| formula | symmetry | case | theory | remark | result |
|---|---|---|---|---|---|
| Cr₂Si | P-3m1 | - | PBEsol | doubtful | mean density of states in a window of roughly ±0.2 eV centred on EF 0.755 states/eV per atom; spin polarisation in the vicinity of the Fermi level -41.86 %; largest atomic spin magnetic moment 1.672 Bohr magnetons |
| SrPd2BiP | I4mm | - | MS2 | - | mean density of states in a window of roughly ±0.2 eV centred on EF 0.425 states/eV per atom |
| ZrTiSe4 | P-4m2 | - | WC | doubtful | mean density of states in a window of roughly ±0.2 eV centred on EF 0.114 states/eV per atom |
| ZrOHCl | Pmm2 | - | PBE | - | mean density of states in a window of roughly ±0.2 eV centred on EF 0.581 states/eV per atom; mean magnitude of the group velocity on the Fermi surface 2.176 10⁵ m/s |
| CuZn4O5 | I-4m2 | - | r2SCAN | - | mean density of states in a window of roughly ±0.2 eV centred on EF 0.215 states/eV per atom; spin polarisation in the vicinity of the Fermi level -98.96 %; largest atomic spin magnetic moment 0.606 Bohr magnetons |
| ordered GaSb₀.₇₅As₀.₂₅ | R3m | - | PBEsol | doubtful | mean density of states in a window of roughly ±0.2 eV centred on EF 0.032 states/eV per atom |
| AgIn₂ | R3m | - | rVV10 | - | mean density of states in a window of roughly ±0.2 eV centred on EF 0.427 states/eV per atom |
| FeCoB₂ | Amm2 | -2% uniaxial deformation along [100] | PBE | - | mean density of states in a window of roughly ±0.2 eV centred on EF 0.607 states/eV per atom; mean magnitude of the group velocity on the Fermi surface 2.144 10⁵ m/s; spin polarisation in the vicinity of the Fermi level -31.30 %; largest atomic spin magnetic moment 1.047 Bohr magnetons; energy relative to the unstrained structure 2.627 meV/atom; applied uniaxial stress (σ > 0 for tension) -5.676 GPa |